Simulation summary

PBEsol run on Si2CGe (space group R3m), (11-20) surface, 8.5 Å film finished: density of states within about 0.2 eV of the Fermi level = 0.196 states/eV per atom
r2SCAN run on Fe2CaPAs (space group I4mm, tetragonal) finished: density of states within about 0.2 eV of the Fermi level = 0.435 states/eV per atom
PBE run on ordered Ta0.5Nb0.5As0.5P0.5 (space group P3m1, trigonal), (11-20)-oriented surface, d_slab = 5.1 Å finished: density of states within about 0.2 eV of the Fermi level = 0.595 states/eV per atom
r2SCAN run on Bi3Se4 (space group R-3m, rhombohedral), 2D slab, 1 layer thick finished: density of states within about 0.2 eV of the Fermi level = 0.347 states/eV per atom
PBE run on TiAs (titanium arsenide) (space group P63/mmc, hexagonal) finished: density of states within about 0.2 eV of the Fermi level = 0.469 states/eV per atom
PBEsol run on ZrHf2CN2 (space group P-3m1, trigonal) finished: density of states within about 0.2 eV of the Fermi level = 0.276 states/eV per atom
rev-vdW-DF2 run on CoNiSi2 (space group Pmc21), (010) surface, 5.7 Å film finished: density of states within about 0.2 eV of the Fermi level = 0.749 states/eV per atom
PBEsol run on HfPtSi2 (space group Pmn21), (100) surface, 6.2 Å film finished: density of states within about 0.2 eV of the Fermi level = 0.446 states/eV per atom
PBEsol run on PdSi, (001) film, about 12 Å thick finished: density of states within about 0.2 eV of the Fermi level = 0.400 states/eV per atom
revPBE run on Sn4Cu (space group Ccce, orthorhombic), (110)-oriented surface, d_slab = 8.3 Å (remark: doubtful) finished: density of states within about 0.2 eV of the Fermi level = 0.397 states/eV per atom
WC run on AuAg (space group R-3m), (11-20) surface, 8.8 Å film finished: density of states within about 0.2 eV of the Fermi level = 0.327 states/eV per atom
PBEsol run on PdCoSi2 (space group P21, monoclinic) finished: density of states within about 0.2 eV of the Fermi level = 0.440 states/eV per atom
PBEsol run on TiGe2 (titanium digermanide), (001) slab, ~11 Å thick finished: density of states within about 0.2 eV of the Fermi level = 0.714 states/eV per atom
PBEsol run on NbTiO4 (space group Cmmm, orthorhombic), (100)-oriented surface, d_slab = 6.6 Å finished: density of states within about 0.2 eV of the Fermi level = 0.451 states/eV per atom
LDA run on AlMo3 (space group Immm, orthorhombic), (010)-oriented surface, d_slab = 6.6 Å finished: density of states within about 0.2 eV of the Fermi level = 0.928 states/eV per atom
r²SCAN+rVV10 run on W3GeSi5 (space group Fmm2, orthorhombic) finished: density of states within about 0.2 eV of the Fermi level = 0.076 states/eV per atom
r2SCAN run on Ga3Ti (space group Pm-3m, cubic), (111)-oriented surface, d_slab = 6.8 Å finished: density of states within about 0.2 eV of the Fermi level = 0.523 states/eV per atom
PBE run on Ge2SiC (space group R3m, rhombohedral), (11-20)-oriented surface, d_slab = 7.1 Å finished: density of states within about 0.2 eV of the Fermi level = 0.229 states/eV per atom
PBEsol run on NiH (space group Fm-3m), (001) surface, 5.6 Å film (remark: doubtful) finished: density of states within about 0.2 eV of the Fermi level = 0.623 states/eV per atom
LDA run on EuGe2-type CaSi2 (space group P-3m1), (11-20) surface, 9.7 Å film finished: density of states within about 0.2 eV of the Fermi level = 0.267 states/eV per atom
PBEsol run on Si2C3, (001) slab, approx. thickness 8 Å, Sn instead of the outermost Si finished: density of states within about 0.2 eV of the Fermi level = 0.206 states/eV per atom
PBEsol run on Ti6CN5 (space group C2/m), (100) surface, 4.5 Å film finished: density of states within about 0.2 eV of the Fermi level = 0.392 states/eV per atom
PBEsol run on CaF2-type cobalt disilicide, (111)-oriented surface, d_slab = 9.2 Å finished: density of states within about 0.2 eV of the Fermi level = 0.694 states/eV per atom
WC run on NaTl-type LiCd (space group Fd-3m), (111) surface, 15.5 Å film finished: density of states within about 0.2 eV of the Fermi level = 0.365 states/eV per atom
PBEsol run on ordered Hf0.5Ti0.5Si (space group Pmc21, orthorhombic) finished: density of states within about 0.2 eV of the Fermi level = 0.266 states/eV per atom
LDA run on SnTaVS6 (space group P312), sheet, 1 layer finished: density of states within about 0.2 eV of the Fermi level = 0.566 states/eV per atom, spin polarisation near the Fermi level = 64.92 %, largest spin moment on one atom = 0.983 μB
PBE run on MgCa2Li (space group Fm-3m, cubic), (110)-oriented surface, d_slab = 8.4 Å finished: density of states within about 0.2 eV of the Fermi level = 0.988 states/eV per atom
LDA run on NaFeAs (sodium iron arsenide) (space group P4/nmm, tetragonal) finished: density of states within about 0.2 eV of the Fermi level = 0.513 states/eV per atom
LDA run on NiCo2Si6 (space group Immm, orthorhombic), (100)-oriented surface, d_slab = 3.8 Å finished: density of states within about 0.2 eV of the Fermi level = 0.526 states/eV per atom
LDA (VWN) run on VPt3 (space group Pm-3m) finished: density of states within about 0.2 eV of the Fermi level = 1.141 states/eV per atom, spin polarisation near the Fermi level = 75.47 %, largest spin moment on one atom = 1.319 μB [observed: VPt3 (phase not stated): ordered moment 1 μB (for V, 1.7 K, atomically ordered)]
PBEsol run on zinc blende BiTl, (110)-oriented surface, d_slab = 19.4 Å (remark: doubtful: the cells may differ in a second way, such as a distortion that only some of them made, so their differences needn't come from the stated change) finished: density of states within about 0.2 eV of the Fermi level = 0.201 states/eV per atom
PBEsol run on NiPdGe2, (100) slab, around 9 Å in thickness, indices relative to the ordered structure's axes, outermost Ni exchanged for Ir finished: density of states within about 0.2 eV of the Fermi level = 0.491 states/eV per atom